DFT results

Calculations on GaZnNi4Hf2 (space group P-3m1, no. 164) with PBEsol yield an average volume per atom of 13.9 Å3/atom.
Calculations on Pt6Sr2BSb (space group R-3m, no. 166) with HSE12 yield a mean density of states in a window of roughly ±0.4 eV centred on E_F of 0.240 states/eV per atom.
With PBEsol+DMFT, we obtain for copper on the magnesium site (CuMg) (site 2 of 3) in Zn3Mg5O8 (space group R-3m, no. 166) (20% Cu) a long-time d-shell moment in the paramagnet (maximum over sites) of 0.903 μ_B and a largest instantaneous d-shell magnetic moment of 0.957 μ_B.
With r2SCAN, we obtain for Ca substituting for La in La4Si3 (space group I-43d) (12.5% Ca) a lattice constant a of 9.313 Å, an average bond length at the dopant site (9 nearest neighbors) of 3.372 Å and a per-atom volume change ΔV/V_0 of -1.076 %.
Calculations on Al8Cu3Ag2 (space group Cmmm, no. 65) with r²SCAN+SOC yield a mean density of states in a window of roughly ±0.4 eV centred on E_F of 0.228 states/eV per atom.
With r²SCAN+D3(BJ), we obtain for arsenic on the sulfur site (As_S) (site 5 of 6) in VWS3Te (space group P3m1, no. 156) (1 in 18) a substitution energy of 1.63 eV.
Calculations on Cu5Pd6Ta (space group Cmmm, no. 65) with optB88-vdW (remark: doubtful: it includes the strain energy of another functional's geometry) yield a heat of formation of -0.22 eV per atom.
With AM05, we obtain for neutral interstitial zinc (Zn_i) in Zn3STe2 (space group C222, no. 21) (24-atom cell, from the pure elements) (remark: doubtful: it includes the strain energy of another functional's geometry) an E_f of 1.72 eV.
Calculations on the TlRuF6 (11-20) surface (space group R-3m, no. 166) (11.6 Å film) with HSE06 yield an average nearest-neighbor distance of 1.995 Å, a film thickness measured between the outermost atomic centers of 10.48 Å and a closest atom–atom distance of 1.839 Å.
Calculations on tantalum on the aluminum site (TaAl) in monoclinic NbAlO4 (1 in 6) with vdW-DF-C09 yield a theoretical widest band gap in the vicinity of the Fermi level of 3.144 eV and a theoretical energy separation between the highest filled and lowest empty states of 0.065 eV.
Calculations on InBi2O4F (space group C2/m, no. 12) with SevenNet-l3i5 (machine-learned potential) yield a heat of formation of -1.53 eV per atom.
Calculations on the RhKF6 (11-20) surface (space group R-3m, no. 166) (7.5 Å film) with HSE06 yield a theoretical energy gap of 1.97 eV.